Crystal  Space group  Case  Functional  Remark  Result
MgO  Fm-3m  Hg replacing Mg (Hg_Mg), net magnetization 0 μB (q = 0), 1 μB (q = -1)  HISS  such values missed their lab check  vertical defect-to-conduction-band transition energy, initial charge -1 2.70 eV; vertical emission energy for radiative hole capture at charge state -1 5.11 eV
reaction AlH2(hfac)* → AlH(hfac)* + H* on Cu(111)  -  hfac: hexafluoroacetylacetonate  r2SCAN+rVV10//rev-vdW-DF2  the same calculation in rev-vdW-DF2 missed its lab check; the saddle is mainly another motion than the bond's breaking  apparent activation barrier, referenced to the gas-phase reactant -1.88 eV
hydroxylated α-cristobalite SiO2(101) (single silanols, 4.9 OH/nm²)  -  surface O atom (bonded to Si, and to Sb of the adsorbate; 0.3 Å below the adsorbate-free surface's top heavy atom) beside the adsorbed product of the step O-SbCl2* + H → O-SbCl* + HCl (earlier: SbCl3 binds at O-H and loses Cl as HCl), 0.61 nm⁻² coverage  HSE06 ΔSCF on r2SCAN+rVV10 geometries  its lab check passed, but had no case like this; the product may have lower forms; less sure, as electrons probably drifted into a level that the hole pulls down  EB(O 1s) (adsorbate-free surface E_vac = 0, calibrated to one experimental line) 537.08 eV; O 1s binding energy shift relative to the substrate peak -0.88 eV
dangling bond on a silicon atom with two Si and one O nearest neighbors, in the vicinity of the HfSiO4/Si(001) interface  -  0.7 Å into the Si from interface 1, the upper (001) face of Si against HfSiO4, total charge 0, reaction: Si-H → bare Si + H in a nearby bond  HISS  one path at one site in one model; the same calculation in HSE06 missed its lab check  forward activation energy 3.15 eV; reverse activation energy 0.93 eV; ΔE = E_final − E_initial 2.22 eV
O_i defect in amorphous In-Ga oxide, cation ratio In:Ga = 1:5  -  site whose q = 0 relaxed structure is a peroxide, Ga–O distances 2.00 and 2.09 Å to one O and 1.87 and 1.99 Å to its partner, n-type limit with EF at the CBM, ½O2 reservoir  r²SCAN  a learned potential made the glass; not checked against measurements, and a related check on crystals missed; one site in one model; includes a lasting rearrangement of the glass  formation energy in charge state 0 0.92 eV
amorphous oxide with a metal composition of In:Ga:Zn = 4:1:1  -  In atom (with a share of the trapped electrons; neighbours O at 2.12, 2.15 and 2.21 Å; nearest metal In at 2.99 Å; 1.71 Å from the defect) at an O vacancy with one H 4.0 Å away (charge -1; as H on metal; the missing O was bonded to 4 In; the metals nearest to the vacant site are In at 1.7 Å, In at 1.9 Å, In at 2.0 Å, Zn at 3.7 Å and Ga at 3.8 Å)  r²SCAN  a learned potential made the glass; metals trap two of the electrons, and in HSE06 such forms are almost never as stable as charge +1  excess s-electron population in the atomic sphere over that of the same atom in the absence of the defect 0.16
clean Si0.5Ge0.5(100)-p(2×2) with buckled dimers  -  C atom (bonded to F and 2 C; one of 2 alike) of intact adsorbed hexafluorobutadiene, 0.82 nm⁻² coverage  PBEsol ΔSCF on r2SCAN+rVV10 geometries  its lab check passed, but had no case like this; one random arrangement of the alloy; less sure, as electrons probably drifted into a level that the hole pulls down  EB(C 1s) (adsorbate-free surface E_vac = 0, calibrated to one experimental line) 291.85 eV
an O vacancy with added Cl near the interface of amorphous HfO2 on amorphous SiO2  -  1.2 Å into the amorphous HfO2 from interface 1  HSE06  one site in one model; a metastable level; the glass itself may hold the carrier; includes a wider rearrangement of the stack; this method missed its lab check  ε(+1/0) − E_VBM, a-HfO2 4.98 eV
the reaction Ni(CH2CHCH2)2(g) → Ni(s) + 7/2 C(s) + 5/2 CH4(g)  -  -  optB88-vdW//rev-vdW-DF2  this method missed its lab check, putting depositions too far uphill  electronic energy of reaction -3.89 eV; thermodynamic driving force as ΔG of reaction at 200 °C, each gas at 1 bar -4.66 eV; thermodynamic driving force as ΔG of reaction at 300 °C, each gas at 1 bar -4.80 eV; thermodynamic driving force as ΔG of reaction at 400 °C, each gas at 1 bar -4.94 eV
In-Zn-O in the amorphous phase (In:Zn at. ratio 1:2)  -  O atom (of a hydroxyl; neighbours Zn at 2.09 Å (which has 5 O), In at 2.15 Å (5 O), In at 2.16 Å (5 O); H at 0.995 Å; 0.99 Å from the defect) at interstitial H (charge -1; as a hydroxyl; nearest metals Zn at 2.2 Å, Zn at 2.5 Å, Zn at 2.6 Å, In at 2.8 Å and In at 2.9 Å)  r2SCAN ΔSCF  a learned potential made the glass; it may ionize in a larger cell; metals trap two of the electrons, and in HSE06 such forms are almost never as stable as charge +1; without the cell's charged background, about 0.2 eV higher per unit of positive charge  core-electron binding energy shift ΔCEBE of O 1s from the O mean in the defect-free film 1.02 eV
amorphous oxide with a metal composition of In:Ga:Zn = 1:4:1  -  O atom (bonded to 3 Ga at 1.84 to 2.00 Å), non-defective cell, melt-quench realization 3  LAK on r2SCAN geometries  such values missed their lab check; a learned potential made the glass  ¹⁷O quadrupolar coupling constant C_Q 4.98 MHz
elementary step CH2CHCH2* + * → CH2CHCH* + H* on Ir(100)  -  -  harmonic transition-state theory on rev-vdW-DF2  this method missed its lab check on barriers  log₁₀ of the forward rate constant kf (s⁻¹) at 200 °C 10.9; log₁₀ of the forward rate constant kf (s⁻¹) at 300 °C 11.3; log₁₀ of the forward rate constant kf (s⁻¹) at 400 °C 11.6; log10 of the site-normalized backward rate constant in s⁻¹ at unit coverages, 300 °C 6.8
CoSi2  Fm-3m  randomly placed Ni atoms on Co sites, 25.1 per 100 lattice sites, or 75% of the Co sites, atoms at rest, averaged over directions  PBEsol + Kubo-Greenwood  the extrapolation to zero broadening is over 20% unsure; functionals differ widely on it  residual (zero-temperature) resistivity 5.6 μΩ cm; residual resistivity per unit defect concentration 0.22 μΩ cm per % of sites
bare α-Al2O3(0001)  -  surface Al atom (bonded to H and 3 O; 0.5 Å above the adsorbate-free surface's top heavy atom) beside the adsorbed product of the step SiH3* → SiH2* + H* (earlier: SiH3(NiPr2) dissociates at its bond to NiPr2), coverage 0.73 per nm²  PBEsol ΔSCF on r2SCAN+rVV10 geometries  its lab check passed, but had no case like this; its calibration, in a metal, may not carry over; the product may have lower forms  EB(Al 2p3/2) (adsorbate-free surface E_vac = 0, calibrated to one experimental line) 77.36 eV
4H-SiC  -  pair made of a native C interstitial and Mg replacing Si (C_i–Mg_Si), global-minimum configuration found for each charge state  HSE06  not checked against measurements  ΔE^f (q = -1, EF = Ev, hydrostatic, ΔV/V0 = -1.5%) 387 meV; ΔE^f (q = -1, EF = Ev, hydrostatic, ΔV/V0 = +1.5%) -381 meV; change in defect formation energy at -2% biaxial strain in the (001) plane for charge state -1, with the Fermi level at the VBM 949 meV; change in defect formation energy at +2% biaxial strain in the (001) plane for charge state -1, with the Fermi level at the VBM -1146 meV; formation enthalpy change of the defect in charge state -1 with uniaxial loading along [100] to -1% strain, preferred orientation, Fermi energy at the valence-band edge 63 meV; formation enthalpy change of the defect in charge state -1 with uniaxial loading along [100] to +1% strain, preferred orientation, Fermi energy at the valence-band edge -384 meV
zinc-blende GaAs  -  Sn replacing As (Sn_As), charge state +1, 2 unpaired electrons, free-carrier scattering neglected  r2SCAN + T-matrix and Boltzmann transport  this method missed its lab check on dopants that give free carriers; the defect's scattering is probably a little low; leaves out scattering by the defect's spin or reorientation; rough, as its electronic state depends on the k-points; sensitive to a small gap between the defect's levels  defect density required to reduce the lattice thermal conductivity by 10% at room temperature 9.6e+18 per cm³; defect density required to reduce the lattice thermal conductivity by 50% at room temperature 1.6e+20 per cm³
3R-MoS2  R3m  interstitial Li atom (Li_i), chemical potentials referenced to the elemental phases  HSE06  a lower state may be missing; not checked against measurements  E_form (EF at midgap) -1.18 eV; equilibrium charge state for a mid-gap Fermi level 1 e; E_form at the VBM (q = +1) -1.83 eV
tungsten in place of an ruthenium atom in amorphous Ru46W28N26  -  averaged over sites  PBEsol on r2SCAN geometries  not checked against measurements; a learned potential made the glass; only 2 sites gave a value  substitution energy relative to bulk W and bulk Ru -0.52 eV
near-interface V_O–N complex for a-Al2O3 on ZnO(11-20)  -  0.5 angstroms inside the ZnO from interface 1  TASK  one site in one model; a metastable level in HSE06; includes a wider rearrangement of the stack; the same calculation in HSE06 missed its lab check  trap energy ET − EV for the +3/+2 transition, with respect to the ZnO valence band 1.61 eV
NH2/NH-terminated β-Si3N4(10-10) (4.5 NH2/nm², 4.5 NH/nm²)  -  etch step (*N)2SiF2 + HCl(g) → (*N)SiClF2 + *NH (HCl breaking the Si-N back bond; once the site has reacted with 1 HF), computational cell spanning 1.32 nm² in the surface plane  RPBE//r2SCAN+rVV10  not checked against measurements; other bonds change too  relative energy of the product at the best site found (separated reactants as zero) -0.16 eV
Ga-Zn-O in the amorphous phase (Ga:Zn at. ratio 5:1)  -  Ga atom (bonded to 5 O; 3.35 Å from the defect) at an O vacancy holding one H (charge -1; as H on metal; the missing O was bonded to 3 Ga; nearest metals Ga at 1.8 Å, Ga at 1.8 Å, Ga at 2.5 Å, Ga at 3.4 Å and Ga at 3.7 Å)  HSE06 on r2SCAN geometries  such values missed their lab check; a learned potential made the glass; metals trap two of the electrons  gallium-71 quadrupolar coupling C_Q 21.1 MHz
Ru2Al3  I4/mmm  Cu replacing Al (Cu_Al), lowest-energy inequivalent site  optB86b-vdW on r2SCAN geometries  not checked against measurements  defect formation energy of dissolved Cu, chemical potentials fixed by bulk Cu and bulk Al 1.64 eV
fluorinated TiO2(anatase)(001), 4.7 terminal F per nm², with 0.8 O per nm² replaced by 2 F each  -  reaction O(surface) + 2 HF(g) → 2 F(surface) + H2O(g), simulation cell with a 1.28 nm² cross-section parallel to the surface  RPBE//r2SCAN+rVV10  not checked against measurements; a rebuilt layer, which a real surface needn't reach  mean differential reaction energy over the range from zero to this coverage -0.85 eV
rutile SnO2  P42/mnm  Zn on Sn's site next to interstitial H, charge 0, spin 1/2, about C1 symmetry, nucleus: Sn with 6 O at 2.01 to 2.07 Å, 4.72 Å from the atom with the most spin  HSE06  -  atomic spin population (Voronoi partitioning) 0.000 electrons